Computed values

Within PBE0-D3(BJ), the gas-phase reaction Si(OH)3 → Si(OH)2 + OH is found to have a Si-O distance to the leaving ligand in the reactant of 1.640 Å, a total Wiberg-Mayer bond order to the leaving ligand of 0.84, a relaxed force constant of the bond that breaks of 463 N/m, a Bader charge on the leaving ligand in the reactant of -0.82 e and an electronic dissociation energy to unrelaxed fragments of 374 kJ/mol. Within RPBE//rev-vdW-DF2, H loss from cyclo[C(CHCH)CCHCHCH]* to the surface, giving cyclo[C(CHC)CCHCHCH]* + H*, on Rh(211) is found to have an activation barrier from the adsorbed reactant of 0.54 eV. the nonpolar orthorhombic Pbcn polymorph of HfO2 at cation fractions of 3.12% Al and 3.12% Nb (zero stress, one Hf30AlNbO64 special quasirandom structure (SQS)) was studied in DFT (LDA) (remark: not checked against measurements), where its energy relative to the polar Pca21 phase equals 97.7 meV per formula unit. The reaction Si-O + NH3 → Si-NH2 + H-O of one molecule with one Si-O bond in Si2N2O (amorphous) (attack at Si bearing 2 O and 2 N, leaving O attached to 2 Si with a bond angle of 89°, at one 1.67 Å bond selected for a low-energy product) was studied in r²SCAN on r²SCAN+rVV10 geometries (remark: the same calculation in r2SCAN+rVV10 missed its lab check on reaction energies; a learned potential made the glass; other bonds change too), where its reaction energy (from the free gas and the empty glass, negative if favourable) equals 0.27 eV. Within DFT-r2SCAN, an O atom (bonded to 4 In; 3.21 Å from the defect) at an O vacancy (charge 0; the missing O was bonded to 4 In; nearest metals In at 1.9 Å, In at 2.1 Å, In at 2.2 Å, In at 2.6 Å and In at 3.6 Å) in non-crystalline In-Ga oxide of metal composition In:Ga = 2:1 (remark: not checked against measurements; a learned potential made the glass; it may ionize in a larger cell; with the core hole its sign may differ) is found to have an initial-state O 1s binding-energy shift (relative to its element's mean in the defect-free film) of -0.16 eV and an initial-state O 1s binding-energy shift (relative to the same atom without the defect) of 0.06 eV. the metathesis reaction BCl3 + Zn(C2H5)2 → BCl2CH2CH3 + Zn(C2H5)Cl in the gas phase was studied in CCSD(T)//ωB97X-D3(BJ) (remark: not checked against measurements), where its reaction enthalpy at 298 K equals -109.6 kJ/mol. Within HSE06-D3(BJ)//r²SCAN+rVV10, the etch step (*O)SiF3 + HF(g) → *OH + SiF4(g) (HF breaking the last Si-O back bond; once the site has reacted with 2 HF) on amorphous SiO2 surface bearing 1.4 free OH groups per square nanometer (Si center with bond distances of 1.56, 1.57 and 1.58 Å to F and 1.59 Å to O before reaction, 1.59 Å bond cleaved, 1.45 nm² simulation cell) (remark: one patch of a glass that a learned potential made; one site of one small amorphous model; the surface is metastable, as it has a lower form) is found to have a calculated gap of the thin slab with its surface states (before the step) of 7.06 eV, a highest occupied level of the slab (before the step, relative to vacuum) of -9.25 eV, a lowest unoccupied level of the slab (before the step, relative to vacuum) of -2.19 eV, a calculated gap of the thin slab with its surface states (after the step, with any gaseous product gone) of 7.12 eV, a highest occupied level of the slab (after the step, with any gaseous product gone, relative to vacuum) of -8.96 eV and a lowest unoccupied level of the slab (after the step, with any gaseous product gone, relative to vacuum) of -1.84 eV. Within r²SCAN-D4//ωB97X-D3(BJ), gaseous Ru(OMe) (name: methoxoruthenium) (remark: the doublet is spin-contaminated, so the true gap may differ much) is found to have an electronic energy of the doublet relative to the quartet of 0.54 eV. Ti2Rh6B (titanium rhodium boride) (space group Fm-3m, no. 225) (structure optimized with r2SCAN) was studied in LAK, where its product ρλ of resistivity and mean free path (constant mean free path) equals 11.0 ×10⁻¹⁶ Ω m². gaseous C2H⁻ (singlet, anion of: ethynyl radical) was studied in ωB97X-D3(BJ), where its zero-point energy equals 0.402 eV. Within rev-vdW-DF2, an ordered monolayer of the alkene C4H8 (Ge-H* + R-CH=CH2 → Ge-CH2CH2R*, R = ethyl) on (2×1) phase of H on Ge(100) with all dimers doubly occupied (one H per dimer atom) (molecular coverage 3.13 nm⁻², 1 per periodic cell) (remark: this kind of calculation missed its lab check; such changes were mostly too negative) is found to have a change in work function on coating (the step in the vacuum level, with no band bending) of -0.65 eV. Within RPBE//rev-vdW-DF2, the reaction Ru(dmbd)(CO)3(g) + 3 N2H4(g) → Ru(s) + 6 HCN(g) + 3 CO(g) + 8 H2(g) (dmbd: 2,3-dimethylbutadiene) (remark: this method missed its lab check, putting depositions too far uphill) is found to have an electronic reaction energy of 9.13 eV, a reaction free energy with each gas at 1 bar (200 °C) of -1.78 eV, a reaction free energy with each gas at 1 bar (300 °C) of -3.58 eV and a reaction free energy with each gas at 1 bar (400 °C) of -5.39 eV. Within transition-state theory on HSE06-D3(BJ)//r²SCAN+rVV10, the reaction [C4H10N]H* + HfCp(NMe2)3 → [C4H10N]Hf(C5H5)(NMe2)2* + HNMe2 (HfCp(NMe2)3 = (cyclopentadienyl)tris(dimethylamido)hafnium) at a full inhibitor layer of butylamine (bound by BuNH2 → C4H11N*; 1.7 per nm²) on a-Si3N4 with 4.3 NH2/nm² and 4.3 NH/nm² (at a gas pressure of 10 Pa, in a 1.16 nm² simulation cell) (remark: not checked against measurements; a product has no bond to the surface, and might desorb; an unconfirmed saddle; its edge-sharing tetrahedra may be unusually reactive; one patch of a glass that a learned potential made; other bonds change too; the slab has a lower form; with estimated vibrations) is found to have a log10 of the net rate per site in s⁻¹, ignoring competing reactions (150 °C) of -2.7, a log10 of the net rate per site in s⁻¹, ignoring competing reactions (250 °C) of -2.9 and a log10 of the net rate per site in s⁻¹, ignoring competing reactions (350 °C) of -2.9. An O atom (bonded to 1 In, 1 Ga and 2 Zn; to 1 In, 1 Ga and 1 Zn without the defect; 3.53 Å from the defect) at interstitial H (charge -1; as a hydroxyl; nearest metals Ga at 2.5 Å, Zn at 2.7 Å, In at 2.8 Å, Ga at 3.4 Å and Zn at 3.6 Å) in a-InGaZnO (In:Ga:Zn = 1:1:4) was studied in HSE06 on r²SCAN geometries (remark: such values missed their lab check; a learned potential made the glass; metals trap two of the electrons, and in HSE06 such forms are almost never as stable as charge +1; includes a lasting rearrangement of the glass; the sign means little, as η is near 1), where its quadrupole coupling C_Q of ¹⁷O equals -2.67 MHz. Within DFT-r2SCAN, near-interface Al_In in an a-Al2O3/a-In3GaZn2O8 stack (2.3 angstroms inside the In3GaZn2O8 (amorphous) from interface 1) (remark: one site in one model; a metastable level in HSE06; the glass itself may hold the carrier; the same calculation in HSE06 missed its lab check) is found to have a transition level above valence band of amorphous In3GaZn2O8 (+2/+1) of 0.00 eV and a transition level above valence band of amorphous In3GaZn2O8 (+1/0) of 0.14 eV. Within scalar-relativistic r²SCAN, an isolated pair of neutral Ti and Pt atoms (lowest electronic state found) is found to have a highest occupied orbital energy (0.7 Å apart) of -4.02 eV, a highest occupied orbital energy (0.8 Å apart) of -3.86 eV, a highest occupied orbital energy (0.9 Å apart) of -3.93 eV, a highest occupied orbital energy (1 Å apart) of -3.99 eV, a highest occupied orbital energy (1.1 Å apart) of -3.97 eV and a highest occupied orbital energy (1.2 Å apart) of -3.88 eV. Within ωB97X-D3(BJ), SiH2I2 + Si2H6 → SiH3SiHI2 + SiH4 (silylation, gas phase) is found to have a Si-Si distance (new bond in the first product) of 2.32 Å, a Si-Si Mayer bond order (new bond in the first product) of 0.93, a Hirshfeld charge on the Si at the reaction site in the first product of 0.16 e, a Si-H distance (new bond in the second product) of 1.48 Å, a Si-H Mayer bond order (new bond in the second product) of 0.96 and a Hirshfeld charge on the Si in the second product of 0.29 e. Within r²SCAN on r²SCAN+rVV10 geometries, an unsupported 8-cation-layer (011) slab cleaved from ferroelectric o-ZrO2 (Pca21) (38 Å² surface cell with 3 O chemisorbed on each side in a peroxide configuration, polar along [001]) (remark: not checked against measurements) is found to have an energy of the crystal that it was cut from relative to the bulk monoclinic (P21/c) phase of 50.0 meV per cation and a vacuum level at the polarization's positive face minus that at its negative face of -0.82 eV. bond cleavage in isolated WF(NH2)⁻ giving WF + NH2⁻ was studied in ωB97M-V//ωB97X-D3(BJ) (remark: not checked against measurements), where its dissociation energy at 0 K equals 4.76 eV. Within LC-ωPBE-D3(BJ)/SMD//B3LYP-D4 with no outer waters, the aqueous conversion of [CoCl3(H2O)3] (octahedral, singlet) to [CoCl3(H2O)2] (trigonal bipyramidal, quintet) (liquid water as the balancing species) (remark: not checked against measurements) is found to have a standard Gibbs energy change at 25 °C of 6.7 kJ/mol. the gas-phase reaction Ni(dmamp)2 + HF → NiF(dmamp) + Hdmamp (dmamp: 1-dimethylamino-2-methyl-2-propoxo) was studied in PBE0-D3(BJ) (remark: not checked against measurements; a ground state's spin is unsure), where its reaction enthalpy at 298 K equals 39.5 kJ/mol and its reaction entropy at 298 K and 1 bar equals 106 J/(mol K). Within optB88-vdW//r²SCAN+rVV10, the reaction Mo(NMe2)4 → Mo(NMe2)3* + NMe2* (with further changes of bonds; Mo(NMe2)4 = tetrakis(dimethylamido)molybdenum) on Cu2O(100) with 5.6 bridging OH per nm² (a model of copper's native oxide) (1.43 nm² cell) (remark: not checked against measurements; other bonds change too) is found to have a reaction energy (from the separated reactants to the adsorbed products) of -1.62 eV. The reaction RuCp2 → C10H9Ru* + H* (dissociative adsorption) on Ir(111), with a quarter layer of O in fcc hollows (2×2) (surface cell area 1.02 nm²) was studied in RPBE//r²SCAN+rVV10 (remark: not checked against measurements), where its reaction energy (from the separated reactants to the product) equals 0.68 eV and its reaction energy (from the separated reactants to the product, at the best site found) equals 0.53 eV. Within B2GP-PLYP-D3(BJ)//ωB97X-D3(BJ), gaseous ZrCl2Br2 (name: dibromodichlorozirconium) is found to have a vertical ionization energy of 10.91 eV.